r2SCAN predicts that V₃Te (Pm-3n) has a density of states within about 0.2 eV of the Fermi level of 0.625 states/eV per atom, a shear modulus (Hill average) of 106.2 GPa, a Young's modulus (Hill average) of 268.7 GPa, an elastic constant C11 of 365.2 GPa, an elastic constant C12 of 103.5 GPa and an elastic constant C44 of 92.30 GPa.
HSE12s+SOC predicts that RuRh (I4₁/amd) has a density of states within about 0.2 eV of the Fermi level of 0.920 states/eV per atom and a mean Fermi velocity of 5.649 10⁵ m/s.
HSE06 predicts that VW3CN3 (P-6m2) has a density of states within about 0.2 eV of the Fermi level of 0.345 states/eV per atom.
HSE06 gives orthorhombic platinum monogermanide a density of states within about 0.2 eV of the Fermi level of 0.193 states/eV per atom.
PBEsol predicts that Zr₃Ir₂RhAl₃ (P-62m) has a density of states within about 0.2 eV of the Fermi level of 0.530 states/eV per atom.
HISS predicts that IrNi (P4/mmm) (constrained to the IrRh lattice) has a density of states within about 0.2 eV of the Fermi level of 0.679 states/eV per atom, a spin polarisation near the Fermi level of -61.57 % and a largest spin moment on one atom of 1.228 μB.
HSE06 gives TiRu₃C₂N₂ (I4/mmm) a density of states within about 0.2 eV of the Fermi level of 0.594 states/eV per atom.
LDA (VWN) predicts that AuSn (Cmcm) has a density of states within about 0.2 eV of the Fermi level of 0.446 states/eV per atom and a mean Fermi velocity of 10.40 10⁵ m/s.